amorphous form of InGaZnO4, Zn atom (bonded to 4 O; 3.89 Å from the defect) at an O vacancy holding one H (charge +1; as H on metal; the missing O was bonded to 2 In, 1 Ga and 1 Zn; nearest metals Ga at 2.0 Å, In at 2.3 Å, Zn at 2.3 Å, In at 2.4 Å and Zn at 3.3 Å) by LAK on r²SCAN geometries (remark: such values missed their lab check; a learned potential made the glass; the sign means little, as η is near 1) => ⁶⁷Zn quadrupolar coupling constant C_Q -22.2 MHz